PBE gives NbVO<sub>5</sub> [Cc, No. 9] (+3% [001] uniaxial strain) an average volume per atom of 11.9 A^3/atom.
PBEsol gives LiFe<sub>6</sub>Ga<sub>4</sub> [R-3m, No. 166] (-3% (0001) biaxial strain) (remark: doubtful) a total energy per atom referenced to zero strain of 30.75 meV atom⁻¹.
PBEsol predicts that ordered Sn<sub>0.25</sub>Ge<sub>0.25</sub>Si<sub>0.5</sub>O<sub>2</sub> [P3, No. 143] (under 4 GPa pressure) has an electron effective mass of 0.53 m_0.
LAK gives TiTa<sub>2</sub>Co<sub>9</sub> [P4/mmm, No. 123] (under 5 GPa pressure) an average volume per atom of 11.8 A^3/atom.